Relaxed structures from a DFT study of La on Ga's site in Ga3AlAs4 (P-43m)

They can include metastable forms and reference structures, such as a clean host or a free molecule. Learned potentials proposed many of the starting structures, and made any amorphous part.

A periodic cell (Al6As24Ga17La, charge -4), relaxed in HSE06:
48
Lattice="-5.6712 -5.6712 5.6712 -5.6712 5.6712 5.6712 -5.6712 0 -11.3425" pbc="T T T"
As -7.082 -1.42 -9.898
Ga -8.434 0.054 -8.419
As -9.944 -1.39 -7.059
As -6.973 1.476 -7.118
Ga -8.349 -2.786 -5.798
Al -5.699 -0.039 -5.694
Ga -8.361 2.824 -5.662
Al -11.326 5.614 -5.671
As -9.849 1.362 -4.316
As -4.234 1.389 -4.285
As -7.093 -1.402 -4.201
La -10.967 -3.085 -3.636
Ga -11.241 2.796 -2.926
Ga -2.827 -0.007 -2.849
Ga -8.551 -0.036 -2.728
Ga -14.266 0.076 -2.737
Ga -9.239 -5.004 -2.274
As -12.623 1.425 -1.494
As -4.247 -1.433 -1.403
As -7.032 1.411 -1.416
As -9.939 4.146 -1.353
As -9.965 -1.449 -1.345
Ga -8.458 -2.785 0.036
Al -5.669 -0.02 0.014
Ga -8.505 2.751 0.022
Al -11.405 -0.096 0.065
As -14.829 0.772 0.784
As -9.955 1.373 1.448
As -4.22 1.361 1.401
As -7.082 4.219 1.402
As -7.09 -1.366 1.498
As -12.867 -1.36 1.562
Ga -11.358 -2.834 2.723
Ga -5.643 2.801 2.769
Ga -5.708 -2.819 2.884
Ga -8.549 0.011 2.911
Ga -11.349 2.81 2.865
As -9.97 -1.475 4.248
As -7.103 1.491 4.226
As -4.267 4.153 4.24
As -7.078 -4.285 4.278
As -12.719 1.42 4.314
Ga -8.521 -2.851 5.676
Al -11.342 -0.014 5.683
Al -5.724 0.073 5.657
Ga -8.515 2.822 5.733
As -7.325 -1.169 6.974
As -9.998 1.435 7.133

A periodic cell (Al6As24Ga17La, charge -3, net moment 1 μB), relaxed in HSE06:
48
Lattice="-5.6712 -5.6712 5.6712 -5.6712 5.6712 5.6712 -5.6712 0 -11.3425" pbc="T T T"
As -7.195 1.217 -7.052
As -9.919 -1.485 -7.019
Ga -8.556 2.747 -5.736
Al -11.274 -5.627 -5.617
Ga -8.505 -2.945 -5.613
Al -5.694 -0.041 -5.613
As -9.97 1.441 -4.257
As -12.742 4.259 -4.265
As -7.083 -1.494 -4.213
As -4.262 1.321 -4.164
As -9.992 -4.183 -4.143
Ga -8.582 -0.061 -2.87
Ga -2.827 -0.049 -2.783
Ga -11.338 2.863 -2.818
Ga -5.667 -2.777 -2.718
La -11.316 -2.163 -2.21
As -7.062 1.436 -1.5
As -15.561 -1.369 -1.447
As -12.718 1.371 -1.443
As -9.893 4.292 -1.439
As -4.268 -1.362 -1.302
Ga -9.223 -3.505 -0.705
As -9.187 -0.932 -0.674
Ga -8.488 2.823 -0.049
Al -5.785 0.006 0.086
Al -11.213 0.147 0.091
As -12.697 -1.469 1.247
As -7.153 -1.55 1.373
As -4.271 1.421 1.403
As -7.082 4.268 1.39
As -9.88 1.546 1.545
Ga -14.121 -0.023 2.688
Ga -11.325 -2.803 2.787
Ga -2.913 -0.084 2.826
Ga -8.383 -0.011 2.783
Ga -5.646 2.889 2.806
Ga -5.711 -2.752 2.872
As -9.915 -1.384 4.178
As -12.706 1.326 4.217
As -7.06 1.491 4.219
As -7.05 -4.298 4.256
Ga -8.569 -2.877 5.556
Al -5.683 0.038 5.613
Al -11.305 -0.01 5.659
Ga -8.498 2.835 5.681
As -7.204 -1.362 6.837
As -9.966 1.474 7.098
Ga -8.506 0.019 8.386

A periodic cell (Al6As24Ga17La, charge -1, net moment 1 μB), relaxed in HSE06:
48
Lattice="-5.6712 -5.6712 5.6712 -5.6712 5.6712 5.6712 -5.6712 0 -11.3425" pbc="T T T"
As -9.909 -1.521 -7.074
As -7.247 1.051 -6.918
Ga -8.562 -2.965 -5.573
Al -5.62 -0.129 -5.612
Ga -8.589 2.65 -5.614
As -4.24 1.401 -4.278
As -12.697 4.234 -4.28
As -7.052 -1.524 -4.224
As -9.994 1.338 -4.172
As -10.125 -4.099 -4.073
Ga -2.829 -0.043 -2.872
Ga -5.654 -2.848 -2.758
Ga -8.369 0.023 -2.848
Ga -11.375 2.805 -2.783
La -12.035 -2.145 -2.205
As -9.884 4.233 -1.459
As -15.522 -1.44 -1.433
As -4.23 -1.407 -1.396
As -12.76 1.34 -1.4
As -6.993 1.459 -1.446
As -9.584 -1.245 -1.206
Al -5.645 -0.002 0.006
Ga -8.463 2.83 -0.046
Ga -8.377 -2.88 0.057
Al -16.909 0.042 0.052
Al -11.199 0.078 0.077
As -12.773 -1.431 1.302
As -4.216 1.41 1.403
As -7.061 4.268 1.363
As -7.016 -1.421 1.465
As -9.858 1.492 1.481
Ga -11.348 -2.792 2.742
Ga -14.244 0.059 2.726
Ga -2.884 -0.133 2.787
Ga -8.447 -0.004 2.828
Ga -5.625 2.893 2.773
Ga -5.681 -2.861 2.879
As -9.948 -1.413 4.148
As -7.052 -4.359 4.224
As -12.752 1.351 4.226
As -7.029 1.486 4.17
Ga -8.565 -2.91 5.491
Al -5.636 0.041 5.533
Al -11.313 -0.025 5.62
Ga -8.445 2.847 5.64
As -7.285 -1.261 6.656
As -9.965 1.481 7.024
Ga -8.56 0.048 8.346

A periodic cell (Al6As24Ga17La, charge +2), relaxed in DD-RSH-CAM:
48
Lattice="-5.6712 -5.6712 5.6712 -5.6712 5.6712 5.6712 -5.6712 0 -11.3425" pbc="T T T"
Ga -8.457 -0.025 -8.495
As -9.858 -1.478 -7.081
As -7.022 1.4 -7.134
As -9.937 4.189 -7.058
Al -5.688 -0.03 -5.693
Ga -8.507 2.699 -5.696
Ga -8.504 -2.968 -5.649
Al -11.316 5.657 -5.641
As -7.067 -1.492 -4.28
As -12.733 4.233 -4.252
As -10.003 -4.233 -4.199
As -9.952 1.328 -4.209
As -4.282 1.346 -4.23
Ga -8.378 0.001 -2.85
Ga -5.669 -2.833 -2.778
La -11.371 -1.989 -2.791
Ga -2.831 -0.058 -2.838
Ga -11.342 2.812 -2.832
As -12.725 1.316 -1.461
As -4.243 -1.428 -1.391
As -7.039 1.43 -1.388
As -9.94 4.235 -1.425
As -9.481 -1.136 -0.917
Al -5.657 -0.029 0.013
Ga -8.514 2.837 -0.034
Al -11.38 0.042 0.141
Ga -8.368 -3.009 0.158
As -12.827 -1.468 1.397
As -4.254 1.368 1.436
As -9.903 1.461 1.448
As -7.09 4.235 1.395
As -7.026 -1.407 1.487
Ga -11.359 -2.842 2.78
Ga -14.235 -0.007 2.81
Ga -8.502 -0.001 2.832
Ga -5.662 2.837 2.789
Ga -5.662 -2.849 2.882
As -7.059 -4.326 4.232
As -9.987 -1.41 4.168
As -12.752 1.36 4.234
As -7.102 1.442 4.237
Ga -8.642 -2.997 5.5
Al -5.61 0.024 5.545
Al -11.348 -0.036 5.654
Ga -8.489 2.837 5.699
As -7.509 -1.146 6.598
As -9.977 1.438 7.051
Ga -8.637 0.013 8.505

A periodic cell (Al6As24Ga17La, charge +1, net moment 1 μB), relaxed in DD-RSH-CAM:
48
Lattice="-5.6712 -5.6712 5.6712 -5.6712 5.6712 5.6712 -5.6712 0 -11.3425" pbc="T T T"
As -9.892 -1.479 -7.061
As -7.099 1.299 -7.075
Al -5.679 -0.061 -5.667
Ga -8.534 2.719 -5.693
Al -11.322 5.646 -5.662
Ga -8.502 -2.947 -5.65
As -7.071 -1.491 -4.255
As -12.741 4.229 -4.263
As -9.977 -4.272 -4.224
As -9.964 1.349 -4.223
As -4.275 1.359 -4.248
Ga -8.386 0.034 -2.866
Ga -5.663 -2.819 -2.764
Ga -2.834 -0.046 -2.844
Ga -11.346 2.82 -2.83
La -11.399 -2.179 -2.698
As -12.732 1.338 -1.452
As -4.239 -1.415 -1.38
As -7.022 1.445 -1.414
As -9.926 4.232 -1.426
As -9.475 -1.084 -0.949
Al -5.668 -0.02 0.014
Ga -8.505 2.822 -0.026
Ga -8.378 -2.97 0.131
Al -11.354 0.067 0.126
As -12.801 -1.466 1.364
As -4.26 1.377 1.427
As -7.091 4.252 1.375
As -7.033 -1.421 1.48
As -9.913 1.474 1.472
Ga -11.345 -2.821 2.771
Ga -2.838 -0.064 2.831
Ga -14.206 -0.025 2.801
Ga -8.495 -0.002 2.833
Ga -5.667 2.858 2.777
Ga -5.667 -2.846 2.885
As -7.071 -4.318 4.238
As -9.969 -1.418 4.179
As -12.751 1.364 4.233
As -7.077 1.458 4.203
As -4.255 4.208 4.254
Ga -8.626 -2.959 5.527
Al -11.338 -0.025 5.649
Al -5.648 0.034 5.558
Ga -8.488 2.817 5.679
As -7.442 -1.177 6.665
As -9.979 1.445 7.063
Ga -8.61 0.024 8.481

A periodic cell (Al6As24Ga17La), relaxed in DD-RSH-CAM:
48
Lattice="-5.6712 -5.6712 5.6712 -5.6712 5.6712 5.6712 -5.6712 0 -11.3425" pbc="T T T"
As -9.966 -1.472 -7.029
As -7.273 1.146 -6.894
Ga -8.502 -2.884 -5.639
Al -5.68 -0.086 -5.589
Ga -8.581 2.776 -5.629
As -9.908 -4.35 -4.286
As -7.094 -1.473 -4.181
As -9.987 1.398 -4.194
As -4.271 1.401 -4.245
As -12.763 4.249 -4.249
Ga -2.856 -0.015 -2.826
Ga -8.419 0.079 -2.824
Ga -11.373 2.844 -2.798
Ga -5.681 -2.814 -2.728
La -11.497 -2.558 -2.654
As -4.259 -1.39 -1.358
As -12.756 1.389 -1.409
As -7.022 1.481 -1.407
As -9.934 4.25 -1.399
As -9.628 -1.127 -1.102
Al -5.681 0.018 0.029
Ga -8.515 2.831 0.003
Ga -8.436 -2.861 0.097
Al -11.322 0.088 0.102
As -12.763 -1.441 1.371
As -4.261 1.414 1.434
As -7.106 4.284 1.389
As -7.062 -1.395 1.48
As -9.939 1.499 1.501
Ga -11.335 -2.796 2.801
Ga -2.915 -0.096 2.842
Ga -14.173 -0.04 2.826
Ga -8.507 0.031 2.847
Ga -5.681 2.885 2.782
Ga -5.714 -2.829 2.895
As -9.963 -1.385 4.214
As -7.079 1.496 4.2
As -4.25 4.232 4.233
As -7.106 -4.29 4.269
As -12.778 1.392 4.274
Ga -8.596 -2.863 5.591
Al -5.684 0.084 5.593
Al -11.352 0.007 5.672
Ga -8.507 2.832 5.686
Al -5.667 5.635 5.66
As -7.353 -1.159 6.778
As -10.001 1.475 7.093
Ga -8.591 0.069 8.486

A periodic cell (Al6As24Ga17La, charge -2), relaxed in DD-RSH-CAM:
48
Lattice="-5.6712 -5.6712 5.6712 -5.6712 5.6712 5.6712 -5.6712 0 -11.3425" pbc="T T T"
As -9.932 -1.485 -7.067
As -7.208 1.132 -6.975
Ga -8.554 2.708 -5.692
Ga -8.562 -2.939 -5.608
Al -5.671 -0.089 -5.572
As -12.721 4.245 -4.277
As -7.107 -1.514 -4.199
As -4.237 1.331 -4.192
As -9.986 1.396 -4.229
As -10.044 -4.18 -4.122
Ga -2.811 -0.049 -2.794
Ga -8.431 0.075 -2.848
Ga -11.345 2.846 -2.788
Ga -5.671 -2.791 -2.707
La -11.481 -2.231 -2.194
As -6.973 1.487 -1.452
As -15.537 -1.401 -1.43
As -12.762 1.38 -1.419
As -9.887 4.287 -1.438
As -4.255 -1.372 -1.312
Ga -9.22 -3.5 -0.757
As -9.281 -0.909 -0.814
Al -16.936 0.035 0.039
Ga -8.489 2.82 -0.041
Al -5.752 -0.025 0.099
Al -11.238 0.177 0.082
As -7.197 -1.576 1.297
As -12.693 -1.474 1.251
As -4.248 1.414 1.399
As -7.071 4.256 1.389
As -9.888 1.541 1.541
Ga -14.133 -0.015 2.681
Ga -11.271 -2.786 2.773
Ga -5.741 -2.747 2.822
Ga -2.893 -0.096 2.8
Ga -8.375 -0.028 2.751
Ga -5.627 2.885 2.801
As -7.028 -4.304 4.242
As -9.887 -1.371 4.183
As -12.701 1.308 4.22
As -7.061 1.488 4.188
Ga -8.549 -2.89 5.544
Al -5.671 0.048 5.56
Al -11.302 -0.024 5.663
Ga -8.492 2.823 5.678
As -7.176 -1.346 6.802
As -9.969 1.46 7.094
Ga -8.504 0.001 8.381

A periodic cell (Al6As24Ga17La, charge -4), relaxed in DD-RSH-CAM:
48
Lattice="-5.6712 -5.6712 5.6712 -5.6712 5.6712 5.6712 -5.6712 0 -11.3425" pbc="T T T"
As -7.085 -1.418 -9.896
Ga -8.425 0.059 -8.408
As -9.945 -1.387 -7.053
As -6.948 1.493 -7.125
Ga -8.348 -2.785 -5.793
Al -5.702 -0.039 -5.695
Ga -8.349 2.831 -5.664
Al -11.33 5.608 -5.673
As -9.841 1.366 -4.323
As -4.235 1.386 -4.291
As -7.094 -1.395 -4.196
La -10.974 -3.075 -3.664
Ga -11.239 2.796 -2.93
Ga -2.828 -0.007 -2.846
Ga -8.565 -0.042 -2.723
Ga -14.269 0.082 -2.724
Ga -9.23 -5.01 -2.279
As -12.615 1.422 -1.486
As -9.992 -1.466 -1.357
As -4.25 -1.43 -1.398
As -7.032 1.407 -1.421
As -9.939 4.148 -1.352
Ga -8.463 -2.785 0.026
Al -5.671 -0.017 0.013
Ga -8.503 2.747 0.022
Al -11.409 -0.105 0.068
As -14.832 0.759 0.779
As -9.961 1.368 1.444
As -4.217 1.352 1.403
As -7.082 4.224 1.399
As -7.093 -1.363 1.491
As -12.875 -1.347 1.576
Ga -11.359 -2.834 2.72
Ga -5.643 2.798 2.765
Ga -5.708 -2.815 2.884
Ga -8.551 0.011 2.911
Ga -11.349 2.811 2.863
As -7.098 1.487 4.226
As -4.27 4.148 4.245
As -7.075 -4.284 4.282
As -9.97 -1.479 4.251
As -12.713 1.411 4.313
Ga -8.516 -2.85 5.685
Al -11.336 -0.017 5.684
Al -5.723 0.075 5.662
Ga -8.513 2.818 5.732
As -7.327 -1.157 6.981
As -9.998 1.435 7.134

A periodic cell (Al6As24Ga17La, charge -3, net moment 1 μB), relaxed in DD-RSH-CAM:
48
Lattice="-5.6712 -5.6712 5.6712 -5.6712 5.6712 5.6712 -5.6712 0 -11.3425" pbc="T T T"
As -7.18 1.215 -7.059
As -9.919 -1.485 -7.016
Ga -8.554 2.741 -5.742
Al -11.268 -5.618 -5.609
Ga -8.514 -2.954 -5.607
Al -5.692 -0.041 -5.61
As -9.975 1.439 -4.258
As -12.735 4.264 -4.27
As -7.084 -1.497 -4.219
As -4.263 1.322 -4.162
As -10.017 -4.162 -4.119
Ga -8.579 -0.06 -2.875
Ga -2.823 -0.054 -2.783
Ga -11.339 2.865 -2.813
Ga -5.666 -2.774 -2.715
La -11.343 -2.145 -2.196
As -7.058 1.432 -1.499
As -15.561 -1.363 -1.439
As -12.722 1.367 -1.44
As -9.892 4.302 -1.439
As -4.271 -1.356 -1.295
Ga -9.211 -3.505 -0.699
As -9.186 -0.929 -0.673
Ga -8.491 2.821 -0.053
Al -5.791 0.003 0.09
Al -11.215 0.149 0.088
As -12.699 -1.465 1.237
As -7.162 -1.567 1.356
As -4.274 1.419 1.4
As -7.081 4.266 1.385
As -9.882 1.543 1.545
Ga -14.124 -0.014 2.681
Ga -11.329 -2.797 2.786
Ga -2.912 -0.084 2.822
Ga -8.38 -0.019 2.776
Ga -5.643 2.891 2.807
Ga -5.714 -2.751 2.87
As -9.915 -1.381 4.179
As -12.697 1.32 4.22
As -7.06 1.488 4.215
As -7.043 -4.304 4.257
Ga -8.566 -2.882 5.553
Al -5.682 0.039 5.609
Al -11.3 -0.013 5.664
Ga -8.496 2.835 5.681
As -7.191 -1.371 6.834
As -9.967 1.474 7.099
Ga -8.502 0.012 8.381

A periodic cell (Al6As24Ga17La, charge -1, net moment 1 μB), relaxed in DD-RSH-CAM:
48
Lattice="-5.6712 -5.6712 5.6712 -5.6712 5.6712 5.6712 -5.6712 0 -11.3425" pbc="T T T"
As -9.905 -1.52 -7.07
As -7.241 1.045 -6.917
Ga -8.568 -2.972 -5.567
Al -5.614 -0.132 -5.612
Ga -8.591 2.647 -5.613
As -4.245 1.4 -4.278
As -12.69 4.235 -4.285
As -7.048 -1.526 -4.231
As -10.002 1.333 -4.17
As -10.147 -4.086 -4.06
Ga -8.365 0.023 -2.855
Ga -2.831 -0.045 -2.872
Ga -5.655 -2.847 -2.754
Ga -11.381 2.804 -2.777
La -12.03 -2.145 -2.199
As -9.883 4.234 -1.46
As -15.516 -1.43 -1.427
As -4.233 -1.404 -1.391
As -12.765 1.328 -1.396
As -6.988 1.455 -1.445
As -9.579 -1.242 -1.205
Al -5.646 -0.001 0.008
Ga -8.462 2.829 -0.049
Ga -8.377 -2.888 0.056
Al -16.906 0.048 0.056
Al -11.197 0.076 0.076
As -12.776 -1.425 1.293
As -4.22 1.41 1.405
As -7.059 4.27 1.361
As -7.016 -1.419 1.46
As -9.862 1.493 1.478
Ga -11.351 -2.786 2.74
Ga -14.251 0.064 2.719
Ga -2.882 -0.134 2.782
Ga -8.447 -0.003 2.828
Ga -5.622 2.9 2.777
Ga -5.683 -2.859 2.881
As -7.049 -4.363 4.228
As -9.947 -1.411 4.152
As -12.752 1.342 4.226
As -7.024 1.485 4.17
Ga -8.563 -2.914 5.494
Al -5.63 0.043 5.53
Al -11.314 -0.028 5.618
Ga -8.443 2.846 5.638
As -7.274 -1.262 6.656
As -9.973 1.483 7.016
Ga -8.562 0.051 8.338

A periodic cell (Al6As24Ga17La, charge +2, net moment 2 μB), relaxed in DD-RSH-CAM:
48
Lattice="-5.6712 -5.6712 5.6712 -5.6712 5.6712 5.6712 -5.6712 0 -11.3425" pbc="T T T"
As -7.342 1.024 -6.822
Al -11.277 -5.64 -5.638
Ga -8.55 -2.921 -5.611
Al -5.585 -0.13 -5.616
Ga -8.598 2.782 -5.602
As -4.247 1.389 -4.26
As -12.701 4.227 -4.293
As -7.052 -1.519 -4.246
As -9.981 1.363 -4.189
As -10.067 -4.155 -4.13
Ga -8.362 0.039 -2.91
Ga -2.814 -0.042 -2.862
Ga -11.372 2.831 -2.793
La -11.806 -2.375 -2.368
As -9.884 4.225 -1.454
As -15.556 -1.425 -1.432
As -4.218 -1.415 -1.407
As -12.765 1.364 -1.416
As -7.002 1.445 -1.433
As -9.541 -1.121 -1.11
Al -5.64 -0.011 -0.019
Ga -8.463 2.829 -0.042
Ga -8.399 -2.944 0.052
Al -11.316 0.097 0.09
As -12.762 -1.428 1.353
As -7.04 -1.407 1.418
As -4.245 1.404 1.407
As -9.871 1.477 1.446
As -7.062 4.256 1.373
Ga -2.882 -0.129 2.742
Ga -5.696 -2.867 2.829
Ga -11.323 -2.814 2.772
Ga -14.229 0.033 2.768
Ga -8.467 0.003 2.811
Ga -5.645 2.872 2.786
Ga -11.31 2.822 2.908
As -7.055 -4.323 4.229
As -4.249 -1.508 4.246
As -9.924 -1.407 4.183
As -12.738 1.353 4.222
As -7.053 1.455 4.189
Ga -8.56 -2.937 5.541
Al -5.59 0.053 5.54
Al -11.319 -0.026 5.636
Ga -8.457 2.829 5.646
As -7.337 -1.162 6.688
As -9.959 1.462 7.023
Ga -8.582 0.072 8.447
